GaCrF₅ (No. 71) by r2SCAN+U -> total magnetic moment per atom 0.00 μB per atom